Relaxed structures from a DFT study of the reaction Ti(CH3NCH2)(N(CH3)2)* → Ti(N(CH3)2)* + CH3NCH2* on Al-terminated Al3Ti(110) precovered with 8.6 C per nm²

They can include metastable forms and reference structures, such as a clean host or a free molecule. Learned potentials proposed many of the starting structures, and made any amorphous part.

A slab (Al66C12Ti18), relaxed in rev-vdW-DF2 with the first 48 atoms held:
96
Lattice="10.842 0 0 -2.7105 12.9145 0 0 0 25" pbc="T T F"
Al 1.355 2.152 6
Al 4.066 2.152 6
Al 6.776 2.152 6
Al 9.487 2.152 6
Al -1.355 6.457 6
Al 1.355 6.457 6
Al 4.066 6.457 6
Al 6.776 6.457 6
Al -1.355 10.762 6
Al 1.355 10.762 6
Al 4.066 10.762 6
Al 6.776 10.762 6
Al 0 0 7.355
Ti 2.711 0 7.355
Al 5.421 0 7.355
Ti 8.132 0 7.355
Ti 0 4.305 7.355
Al 2.71 4.305 7.355
Ti 5.421 4.305 7.355
Al 8.132 4.305 7.355
Al 0 8.61 7.355
Ti 2.711 8.61 7.355
Al 5.421 8.61 7.355
Ti 8.131 8.61 7.355
Al 1.355 2.152 8.71
Al 4.066 2.152 8.71
Al 6.776 2.152 8.71
Al 9.487 2.152 8.71
Al -1.355 6.457 8.71
Al 1.355 6.457 8.71
Al 4.066 6.457 8.71
Al 6.776 6.457 8.71
Al -1.355 10.762 8.71
Al 1.355 10.762 8.71
Al 4.066 10.762 8.71
Al 6.776 10.762 8.71
Ti 0 0 10.066
Al 2.711 0 10.066
Ti 5.421 0 10.066
Al 8.132 0 10.066
Al 0 4.305 10.066
Ti 2.71 4.305 10.066
Al 5.421 4.305 10.066
Ti 8.132 4.305 10.066
Ti 0 8.61 10.066
Al 2.711 8.61 10.066
Ti 5.421 8.61 10.066
Al 8.131 8.61 10.066
Al 3.97 2.157 11.303
Al 6.756 2.129 11.396
Al 1.272 2.157 11.375
Al 1.364 6.429 11.426
Al -1.337 10.834 11.436
Al 4.018 10.756 11.436
Al 6.713 10.778 11.392
Al 9.452 2.129 11.453
Al 6.716 6.332 11.471
Al -1.36 6.488 11.544
Al 4.004 6.472 11.452
Al 1.351 10.862 11.486
C 9.464 4.358 11.6
Al 10.595 0.035 12.629
Al 5.281 8.546 12.632
Al 2.752 4.047 12.775
Ti 5.396 4.144 12.781
Al -0.088 8.706 12.755
Ti 2.603 8.715 12.785
Ti 2.476 0.116 12.859
Al 5.153 0.496 12.927
Ti 0.142 4.255 12.946
Ti 8.07 8.994 12.936
Ti 5.253 12.741 12.935
Al 8.173 3.922 13.175
C -1.51 7.456 13.341
C 3.654 1.925 13.396
C 6.878 5.4 13.392
C 4.114 9.989 13.459
C 6.922 11.333 13.455
C -0.922 10.395 13.584
Al 2.329 6.3 14.013
Al 9.855 1.959 14.213
C 3.919 5.008 14.233
Al 5.315 6.412 14.192
C 6.529 0.11 14.287
C 0.856 0.515 14.274
C 1.295 8.137 14.258
C 6.442 8.188 14.31
Al 1.738 2.264 14.375
Al 7.879 6.756 14.411
Al -0.167 6.635 14.511
Al 5.819 10.104 14.523
Al -2.202 11.506 14.534
Al 3.068 11.257 14.594
Al 6.799 2.013 14.731
Al 0.802 10.112 14.695
Al 4.209 3.103 15.078
